revTPSS run on Ru₂GaGe (Fm-3m) finished: heat of formation = -0.42 eV per atom